[transition-state theory on optB88-vdW//r2SCAN+rVV10] amorphous Al₂O₃ surface bearing 7.2 OH groups per nm², H2 adsorbed on a full inhibitor layer of (dimethylamino)dimethyl(octyl)silane (bound by SiMe2(nOct)(NMe2) + H* → SiC10H23* + C2H7N; 2.7 per nm²), A = 1.11 nm², P = 10 Pa (remark: r2SCAN+rVV10 missed its lab check on layers' densities and losses; includes a surface proton's move; one patch of a glass that a learned potential made; the slab has a lower form): log10 of the equilibrium fractional coverage by the intact molecule at 250 °C, ignoring reactions = -8.2
[transition-state theory on r2SCAN+rVV10] bare Cu(111), bis(acetylacetonato)dicarbonylruthenium adsorbed on a full inhibitor layer of butanethiol (bound by BuSH → C4H9S* + ½ H2; 6.1 per nm²), less one molecule per cell,, 1.48 nm² cell, gas at 10 Pa (remark: not checked against measurements; with estimated vibrations): log10 of the equilibrium fractional coverage by the intact molecule at 250 °C, ignoring reactions = -6.9
[transition-state theory on r2SCAN+rVV10] hydroxylated m-ZrO₂(-111), bridging OH coverage 4.5 nm⁻², H2 adsorbed on a full inhibitor layer of ethanol (bound by EtOH + OH* → C2H5O* + H2O; 4.5 per nm²), A = 1.33 nm², P = 10 Pa (remark: this method missed its lab check on layers' densities and losses): log10 of the equilibrium fractional coverage by the intact molecule at 250 °C, ignoring reactions = -8.1
[transition-state theory on rev-vdW-DF2//r2SCAN+rVV10] amorphous MoO3 with 4.1 OH per nm² (a model of molybdenum's native oxide), bis(cyclopentadienyl)ruthenium adsorbed, 1.46 nm² cell, gas at 10 Pa (remark: not checked against measurements; a structure isn't fully relaxed; an electron probably moves on adsorption; one patch of a glass that a learned potential made; the adsorbed molecule is an ion): log10 of the equilibrium fractional coverage by the intact molecule at 250 °C, ignoring reactions = -4.7